Computed values

Cl3 Cr1 K1 (space group I4/mcm, No. 140) by r2SCAN+U => net magnetic moment μ 0.8 Bohr magnetons per atom
Cr1 N4 V3 (space group P-6m2, No. 187) by PBE => ρ 6.41 g/cm^3, energy above the lowest-energy combination of other phases -10 meV atom⁻¹, cohesion energy 6.18 eV/atom, N(EF) 0.44 per eV per atom
Co1 F8 Sn1 (space group P-1, No. 2) by r2SCAN+U => maximum local magnetic moment 2.28 μB, saturation magnetisation μ_0M_s 0.00 T, energy by which FM order is favored over the best competing order -1 meV per magnetic atom
Ba1 Ca1 O6 Sr1 W1 (space group F-43m, No. 216) by r²SCAN => net magnetic moment μ 0.0 Bohr magnetons per atom